When the (001) facet of CaB2O4 in Pbcn (terminated by O over B, from the bulk band edges) is calculated with HSE06 hybrid DFT, the conduction band minimum below the vacuum level is 0.2 eV.
When the (311) facet of ZrAuIn in F-43m (terminated by half a plane of Au over Zr, from the bulk band edges) is calculated with HSE06 hybrid DFT, the conduction band minimum below the vacuum level is 3.2 eV.
We ran HSE06 hybrid DFT on the (101) surface of In2Se5 in I4/m (ending in Se over In, Se and Se, from the bulk band edges) and found that its conduction band minimum below the vacuum level is 4.1 eV.
We ran r2SCAN+rVV10 on the (210) surface of In3AlSb4 in P-43m (ending in Sb over InAl, from the bulk band edges) and found that its conduction band minimum below the vacuum level is 3.9 eV.
When the (100) facet of Mg2Cd2Te3Se in C2 (terminated by Mg (out of MgCd) over TeSe, MgCd and 2 Te, from the bulk band edges) is calculated with HSE06 hybrid DFT, the conduction band minimum below the vacuum level is 4.8 eV.
When the (20-1) facet of La2O2(SO4) in C2/c (terminated by 2 O over O, from the bulk band edges) is calculated with HSE06 hybrid DFT, the conduction band minimum below the vacuum level is 0.5 eV.
We ran HSE06 hybrid DFT on the (01-15) facet of delafossite CuTaN2 (terminated by half a plane of Cu over TaN2, from the bulk band edges) and found that its conduction band minimum below the vacuum level is 3.5 eV.
We ran HSE06 hybrid DFT on the (010) facet of Mg3TeSe2 in Cc (terminated by MgTeSe over Mg, from the bulk band edges) and found that its conduction band minimum below the vacuum level is 3.4 eV.
We ran HSE06 hybrid DFT on the (001) facet of Co(OH)2 in C2/m (terminated by H over O, from the bulk band edges) and found that its conduction band minimum below the vacuum level is -0.4 eV.
We ran r2SCAN meta-GGA on the (10-10) facet of CaMg5As4 in P-3m1 (terminated by half a plane of CaMg over Mg2As2, from the bulk band edges) and found that its conduction band minimum below the vacuum level is 1.9 eV.
When the (210) facet of cubic antiperovskite Ca3SnO (terminated by Ca2O over CaSn, from the bulk band edges) is calculated with HSE06 hybrid DFT, the conduction band minimum below the vacuum level is 2.2 eV.
When the (01-1) facet of Mn3Nb(PO4)4 in P1 (terminated by half a plane of O over P and O, from the bulk band edges) is calculated with r2SCAN+U, the conduction band minimum below the vacuum level is 7.0 eV.
When the (01-12) facet of dolomite-type MgSn(BO3)2 (terminated by half a plane of B2O2 over 2 O, from the bulk band edges) is calculated with HSE06 hybrid DFT, the conduction band minimum below the vacuum level is 3.6 eV.
We ran HSE06 hybrid DFT on the (10-3) facet of C9H4FeN2O4 in P2_1/c (terminated by O (out of ON) over H, C (out of FeC2ON), half a plane of C4O2H2, FeCON (out of FeC2ON), C2OH, ON, C6H2, N (out of ON) and C2OH, from the bulk band edges) and found that its conduction band minimum below the vacuum level is 3.1 eV.
We ran HSE06 hybrid DFT on the (100) surface of LiCrP2O7 in P21 (ending in O over O, from the bulk band edges) and found that its conduction band minimum below the vacuum level is 4.4 eV.
We ran HSE06 hybrid DFT on the (110) surface of clinopyroxene ZnSiO3 in C2/c (ending in O over Zn, from the bulk band edges) and found that its conduction band minimum below the vacuum level is 3.7 eV.